Simulation summary

Within r²SCAN+rVV10, a gain peak (mostly the O-H stretch of weakly hydrogen-bonded OH bonded to Si; the higher in wavenumber of 2 such) in the infrared difference spectrum (after less before, reacting groups only, field normal to the surface, 20 cm-1 line width) of the step O-H* + HfI4 → O-HfI3* + HI on (101)-oriented alpha-cristobalite SiO2 with 4.9 Q3 Si-OH surface sites per nm² (computational cell 1.6 nm² in area) (remark: such values missed their lab check in r2SCAN+rVV10; the product may have lower forms) is found to have an ω_harm of 3713 cm^-1.